Computed values

According to LDA, BeHgGe₂N₄ in C222 has a DOS within ~0.2 eV of EF of 0.159 states/eV per atom.
According to PBEsol+DMFT, CrV₂WN₄ in P6̄m2 (+3% uniaxial strain along [0001], other dimensions held) has a largest long-lived d-shell local moment in the paramagnetic state of 0.719 Bohr magnetons, an instantaneous d-shell moment (maximum over sites) of 2.071 Bohr magnetons and a quasiparticle mass enhancement of 1.425.
According to r²SCAN+D3(BJ), C₂₂H₁₈O₂ in P1̄ (at 2 GPa) has a calculated minimum direct band gap of 2.223 eV.
At the r²SCAN level, Tl2NiH4 in I4/mmm shows a ΔEf of 0.22 eV/atom.
According to PET-OMAD-S+D3(BJ) (machine-learned potential), AsOF in P2₁ (+1% biaxial strain in the (010) plane) has an average volume per atom of 15.6 A^3/atom.
At the r²SCAN level, orthorhombic V₂O₅ in Pmmn (+4.5% shear strain between [001] and [010]) shows a mean distance to the closest neighbouring atom of 1.696 angstrom, a smallest first-neighbour distance of vanadium of 1.589 angstrom and a longest V bond length in the first coordination shell of 2.041 angstrom.
At the GGA-PBEsol level, Ba₂GeO₄ in I4/mmm shows a median of the optical transition energies of 8.349 eV.
According to PET-OMat-S (machine-learned potential), CoNi₅Ti in I4mm has a frequency of the lowest Γ-point optical mode (negative values denote imaginary frequencies) of 89.23 cm^-1.